According to LDA, hcp Ta (remark: doubtful) has a mean Fermi velocity of 4.928 10⁵ m/s.